Simulation summary

Hf2RuAl3 (space group No. 194) / DFT-r2SCAN / elastic constant C33: 298.5 GPa / elastic constant C44: 117.7 GPa / Poisson's ratio (Hill average): 0.238 / longitudinal speed of sound in a polycrystal: 5.662 km/s / transverse speed of sound in a polycrystal: 3.321 km/s / elastic Debye temperature: 429.0 K
Co5PdFe2 (space group R3m) / DFT-PBEsol / net moment: 1.70 μB/atom
VCd (space group No. 11) / mBEEF / spin polarisation near the Fermi level: -8.42 % / largest spin moment on one atom: 0.350 μB
B3N2As (space group No. 42) / r2SCAN+D3(BJ) / energy of formation: -0.36 eV/atom
RbZn2I5 (space group C2) / DFT-PBEsol (remark: without LO-TO splitting) / top optical phonon: 207 cm-1
Cr3Pt13 (space group No. 38) / PBEsol+DMFT (remark: not the ground state) / largest lasting moment of a d shell in the paramagnet: 3.120 μB / largest instantaneous moment of a d shell: 3.464 μB
Ta3P4 (space group No. 71) / MS-PBEl / volume: 15.3 Å³/atom
TaNb4Mo5 (space group P4/mmm) / DFT (LDA) (remark: doubtful) / density of states within about 0.2 eV of the Fermi level: 0.675 states/eV per atom
Ta8Cr (space group No. 139) / DFT-PBEsol / bulk modulus: 211 GPa
ZrPtIn (space group P-62m) / MACE-MPA-0 (machine-learned potential) / volume: 19.9 Å³/atom
CaCo2Sn2 (space group No. 139) / AM05 / density of states within about 0.2 eV of the Fermi level: 0.676 states/eV per atom
BeNa2F4 (space group No. 121) / DFT-r2SCAN / mean electron mass: 0.62 m_e